First-principles data

| formula | theory | remark | enthalpy of reaction at 298 K [kJ/mol] | ΔGr at 1 bar and 100 °C [kJ/mol] | ΔGr at 1 bar and 200 °C [kJ/mol] | ΔGr at 1 bar and 300 °C [kJ/mol] | ΔGr at 1 bar and 400 °C [kJ/mol] |
|---|---|---|---|---|---|---|---|
| reaction TiBr4(g) + SiH4(g) → Ti(SiH3)Br3(g) + HBr(g) | ωB97M-V//ωB97X-D3(BJ) | not checked against measurements | 144.8 | 136.3 | 134.0 | 131.5 | 128.9 |